Computed values

## Pt [Fm-3m], (331) surface
r2SCAN meta-GGA results
WF: 5.4 eV
measured: work function 5.12 eV (single crystal, (331) face, field emission)

## trigonal La5Ni2PtGa2Si3BrF [P3m1]
r²SCAN+rVV10 results
E_form: -1.3 eV per atom

## orthorhombic lithium zirconium oxide (Li2ZrO3) [Cmcm]
r2SCAN meta-GGA results
atomic volume: 10 Å3/atom

## triclinic Ag24OS7Br8(011) slab [P-1]
r2SCAN meta-GGA results
remark: perhaps lowered by a distortion
surface energy per unit area: 0.2 J/m2

## tetragonal Mg2Pd2Al [I4/mmm]
r2SCAN meta-GGA results
E_form: -0.7 eV per atom

## trigonal LiHgAl3Si3O12 [P-3]
r2SCAN meta-GGA results
density: 3.73 g/cm3
formation energy with respect to competing phases: 60 meV per atom
cohesive energy per atom: 5.83 eV per atom

## triclinic GdGaAl22Ge6O48 [P1]
r2SCAN meta-GGA results
bulk elastic modulus: 190 GPa

## C14 Laves phase KAu2(10-13) slab [P63/mmc]
r2SCAN meta-GGA results
surface energy per unit area: 0.5 J/m2

## monoclinic Cu2Si2O5 [C2]
r²SCAN+U+rVV10 results
bulk elastic modulus: 19 GPa

## orthorhombic Ba2In2Se5(011) slab [Pna21]
r²SCAN+rVV10 results
remark: perhaps lowered by a distortion
surface energy per unit area: 0.6 J/m2

## monoclinic germanium monoarsenide (GeAs) [C2/c]
r2SCAN meta-GGA results
E_form: 0.0 eV per atom

## hexagonal Sr3CoN3 [P63/m]
r2SCAN meta-GGA results
atomic volume: 19 Å3/atom